First-principles data

At the DFT (PBEsol) level, the band of the bend of OH bonded to Si (mixed with the motion of the slab's own bonds; Si-O stretch of OH bonded to Si; 2 modes per cell) at the reacting site before the step O-H* + SiH2I2 → O-SiH2I* + HI on α-cristobalite SiO2(101) with 4.9 single silanols per nm² (1.6 nm² cell) (remark: not checked against measurements; rough, from few k-points) shows an IR intensity per cell summed over both in-plane directions of 110 km/mol. According to r2SCAN+rVV10, the band of the symmetric B-H stretch of BH2 bonded to Ge and Si (one mode per cell) at the reacting site after the step BH3(g) + H* → BH2* + H2(g) (at a surface Ge atom next to Si) on Si(001)-2x1 with a chemisorbed H layer (simulation cell of 2.4 nm²) (remark: not checked against measurements; this method's intensities are noisy on Si and Ge, and weak ones by twofold or more; the product may have lower forms) has an infrared intensity I⊥ (per cell, field perpendicular to the surface plane) of 4.3 km/mol.